Compound & Theory & Shortest bond from adsorbate C to surface Al [Å] & Shortest bond from adsorbate N to surface Al [Å] & Longest C-C bond length within the adsorbate [Å] & Longest C-N bond length within the adsorbate [Å] \\
\hline
CH$_3$CHCH$_2$N(CH$_3$)CH$_3$ adsorbed on θ-CuAl$_2$(001) with Al termination & rev-vdW-DF2 & 2.05 & 2.15 & 1.53 & 1.50 \\